{"compound": "cyclopentadienyl adsorbates on rhodium (111)", "system": "A = 1.57 nm²", "method": "r²SCAN+rVV10//rev-vdW-DF2", "remark": "not checked against measurements; a forced packing, past saturation; the slab's lower magnetic state isn't used", "mean energy of formation per adsorbate from CH4(g) and H2(g) at 3.8 per nm² [eV]": 5.21}